Calculated properties

Within HSE06+D3, Sr$_{4}$PbTe$_{4}$Se [R3m, no. 160] is found to have a ΔH$_{f}$ of -1.75 eV atom⁻¹.